DFT results

Task: estimate the ωB97X-D3(BJ) result for the transition state of the gas-phase ligand exchange Si(CH3)3(N(CH3)2) + AlH3 → SiH(CH3)2(N(CH3)2) + AlH2(CH3) (on the S = 0 spin surface).
Answer: Si-C distance (breaking bond) 2.06 Å, Si-C Mayer bond order (breaking bond) 0.78, Al-H distance (breaking bond) 2.13 Å, Al-H Mayer bond order (breaking bond) 0.17, Si-H distance (forming bond) 1.59 Å and Si-H Mayer bond order (forming bond) 0.69

Task: estimate the B3LYP-D4/C-PCM result for the first transition state in the aqueous oxidation of the Si-C bond of SiF3-CH3 (a cluster model of a low-k organosilicate) by H2O2 (3 further explicit waters, etchant at 1 mol/L, multistep oxidation; at this point: Si-O forms and H transfer).
Answer: Si-C distance (bond to the leaving group) 1.860 Å, magnitude of the imaginary frequency 281 cm-1, Si-O distance (forming bond) 1.878 Å and angle between the forming bond and the bond to the leaving group 88 degrees

Q: What does B3LYP-D4/C-PCM give for the first intermediate in the aqueous cleavage of the Si-C bond of SiF3-CH3 (a cluster model of a low-k organosilicate) by HF2⁻ (6 further explicit waters, etchant at 1 mol/L, associative path; at this point: adduct)?
A: The Si-C distance (bond to the leaving group) is 1.860 Å.

Q: What does ωB97X-D3(BJ) give for the gas-phase ligand exchange Si(CH3)4 + SiH2Cl2 → SiCl(CH3)3 + SiH2ClCH3?
A: The Si-C distance (reacting bond in the first reactant) is 1.88 Å, the Si-C Mayer bond order (reacting bond in the first reactant) is 1.12, the Hirshfeld charge on the Si in the first reactant is 0.39 e, the Si-Cl distance (reacting bond in the second reactant) is 2.04 Å, the Si-Cl Mayer bond order (reacting bond in the second reactant) is 1.18 and the Hirshfeld charge on the Si in the second reactant is 0.35 e.

Task: estimate the B3LYP-D4/C-PCM result for the first transition state in the aqueous cleavage of the Si-C bond of Si(CH3)2(OH)-CH3 (a cluster model of a low-k organosilicate) by acid hydrolysis with H3O⁺ (3 further explicit waters, etchant at 1 mol/L, dissociative path; at this point: Si-C breaks and 2 H transfers).
Answer: Si-C distance (bond to the leaving group) 2.019 Å and magnitude of the imaginary frequency 898 cm-1

Task: estimate the B3LYP-D4/C-PCM result for the first transition state in the aqueous cleavage of the Si-C bond of Si(OH)3-CH2SiH3 (a cluster model of SiC or SiCO) by F⁻ (1 further explicit water, etchant at 1 mol/L, associative path; at this point: Si-F forms).
Answer: Si-C distance (bond to the leaving group) 1.863 Å, magnitude of the imaginary frequency 158 cm-1, Si-F distance (forming bond) 2.209 Å and angle between the forming bond and the bond to the leaving group 85 degrees

Q: What does B3LYP-D4/C-PCM give for the first transition state in the aqueous cleavage of the Si-C bond of Si(OH)3-C≡CH (a cluster model of a low-k film, as made or after a plasma) by HF2⁻ (3 further explicit waters, etchant at 1 mol/L, associative path; at this point: Si-F forms)?
A: The Si-C distance (bond to the leaving group) is 1.848 Å, the magnitude of the imaginary frequency is 164 cm-1, the Si-F distance (forming bond) is 2.310 Å and the angle between the forming bond and the bond to the leaving group is 179 degrees.

Q: What does B3LYP-D4/C-PCM give for the second transition state in the aqueous cleavage of the Si-C bond of Si(OSiH3)3-CH3 (a cluster model of a low-k organosilicate) by HF2⁻ (3 further explicit waters, etchant at 1 mol/L, associative path; at this point: Si-C breaks and H transfer)?
A: The Si-C distance (bond to the leaving group) is 2.077 Å and the magnitude of the imaginary frequency is 992 cm-1.

Task: estimate the ωB97X-D3(BJ) result for gaseous SiMe3(NC4H8)⁺ (doublet, cation of: trimethyl(pyrrolidino)silane).
Answer: Si-C distance (center to ligand) 1.850 Å, Si-N distance 1.854 Å, smallest C-Si-C angle 114 degrees, largest C-Si-C angle 115 degrees, smallest C-Si-N angle 102 degrees and largest C-Si-N angle 105 degrees

Task: estimate the PBE0-D3(BJ) result for gaseous SiMe3(NHMe).
Answer: Si-C distance (centre to ligand) 1.878 Å, Si-N distance (centre to ligand) 1.729 Å, intrinsic atomic orbital charge on the central Si 1.30 e and Bader charge on the central Si 2.94 e

Task: estimate the ωB97X-D3(BJ) result for gaseous SiMe2(NHSiMe3)⁺ (singlet, cation of: dimethyl(trimethylsilylamido)silicon).
Answer: Si-C distance (center to ligand) 1.829 Å, Si-N distance (center to ligand) 1.640 Å, C-Si-C angle (at the central atom) 120 degrees and C-Si-N angle (at the central atom) 120 degrees

Task: estimate the B3LYP-D4/C-PCM result for the second transition state in the aqueous cleavage of the Si-C bond of SiF3-CH3 (a cluster model of a low-k organosilicate) by HF2⁻ (2 further explicit waters, etchant at 1 mol/L, associative path; at this point: Si-F forms and H transfer).
Answer: Si-C distance (bond to the leaving group) 1.890 Å, magnitude of the imaginary frequency 239 cm-1, Si-F distance (forming bond) 2.083 Å and angle between the forming bond and the bond to the leaving group 179 degrees

Q: What does B3LYP-D4/C-PCM give for the second transition state in the aqueous cleavage of the Si-C bond of Si(OH)F2-CH3 (a cluster model of a low-k organosilicate) by acid hydrolysis with H3O⁺ (3 further explicit waters, etchant at 1 mol/L, associative path; at this point: Si-C breaks and 3 H transfers)?
A: The Si-C distance (bond to the leaving group) is 2.011 Å and the magnitude of the imaginary frequency is 1187 cm-1.

Q: What does B3LYP-D4/C-PCM give for the intermediate in the aqueous cleavage of the Si-C bond of SiF-CH2 at a corner of the cage Si4(CH2)6, whose other corners bear H (a cluster model of SiC) by HF2⁻ (3 further explicit waters, etchant at 1 mol/L, associative path; at this point: adduct)?
A: The Si-C distance (bond to the leaving group) is 1.958 Å.

Task: estimate the ωB97X-D3(BJ) result for the pre-reaction complex of the gas-phase ligand exchange Rh(CH2CHCH2)(CO)2 + Si2H6 → RhH(CO)2 + CH2CHCH2SiH2SiH3 (2S+1 = 1).
Answer: Si-C distance (bond that the reaction forms) 3.09 Å and Si-C Mayer bond order (bond that the reaction forms) 0.12

Q: What does B3LYP-D4/C-PCM give for the first transition state in the aqueous cleavage of the Si-C bond of Si(CH2SiH3)2(OH)-CH2SiH3 (a cluster model of SiC or SiCO) by acid hydrolysis with H3O⁺ (3 further explicit waters, etchant at 1 mol/L, dissociative path; at this point: H transfer)?
A: The Si-C distance (bond to the leaving group) is 1.969 Å and the magnitude of the imaginary frequency is 1244 cm-1.

Q: What does ωB97X-D3(BJ) give for the product complex of the gas-phase ligand exchange Rh(CH2CHCH2)(CO)2 + SiH3N(CH3)2 → Rh(N(CH3)2)(CO)2 + SiH3CH2CHCH2 (singlet)?
A: The Si-C distance (bond that the reaction forms) is 1.91 Å and the Si-C Mayer bond order (bond that the reaction forms) is 0.97.

Q: What does ωB97X-D3(BJ) give for gaseous SiEtCl3⁺ (doublet, cation of: trichloro(ethyl)silane)?
A: The Si-C distance (center to ligand) is 2.171 Å, the Si-Cl distance (center to ligand) is 1.979 Å, the smallest C-Si-Cl angle is 101 degrees, the largest C-Si-Cl angle is 102 degrees and the Cl-Si-Cl angle is 116 degrees.

Task: estimate the B3LYP-D4/C-PCM result for the second transition state in the aqueous cleavage of the Si-C bond of Si(OH)3-CH2SiH3 (a cluster model of SiC or SiCO) by water (4 further explicit waters, in pure water, associative path; at this point: Si-C breaks and H transfer).
Answer: Si-C distance (bond to the leaving group) 2.834 Å and magnitude of the imaginary frequency 258 cm-1

Task: estimate the ωB97X-D3(BJ) result for gaseous Si(CF3)2⁻ (doublet, anion of: bis(trifluoromethyl)silicon).
Answer: Si-C distance (center to ligand) 1.989 Å and C-Si-C angle 93 degrees

Q: What does ωB97X-D3(BJ) give for the transition state of the gas-phase ligand exchange Pt(MeCp)(CH3)3 + Si2H6 → PtH(MeCp)(CH3)2 + CH3SiH2SiH3 (on the S = 0 spin surface)?
A: The Si-C distance (forming bond) is 3.09 Å and the Si-C Mayer bond order (forming bond) is 0.05.

Task: estimate the ωB97X-D3(BJ) result for gaseous SiEt2Cl2 (name: dichlorodiethylsilane).
Answer: Si-C distance (center to ligand) 1.854 Å, Si-Cl distance (center to ligand) 2.058 Å, C-Si-C angle 114 degrees, C-Si-Cl angle 109 degrees and Cl-Si-Cl angle 107 degrees

Q: What does PBE0-D3(BJ) give for gaseous Si(nPr)(OMe)3?
A: The Si-C distance (centre to ligand) is 1.853 Å, the shortest Si-O distance (centre to ligand) is 1.631 Å, the longest Si-O distance (centre to ligand) is 1.642 Å, the intrinsic atomic orbital charge on the central Si is 1.69 e and the Bader charge on the central Si is 3.17 e.

Task: estimate the B3LYP-D4/C-PCM result for the first transition state in the aqueous cleavage of the Si-C bond of Si(OH)3-CH2SiH3 (a cluster model of SiC or SiCO) by H3PO4 (3 further explicit waters, etchant at 1 mol/L, dissociative path; at this point: H transfer).
Answer: Si-C distance (bond to the leaving group) 1.940 Å and magnitude of the imaginary frequency 1024 cm-1